Calculated properties

- CaO(100)/monoclinic ZrO$_2$(11$\bar{1}$) heterointerface: r2SCAN+rVV10 with HSE06 band edges valence-band offset (CaO minus ZrO$_2$) 1.18 eV, conduction-band offset (CaO minus ZrO$_2$) 1.29 eV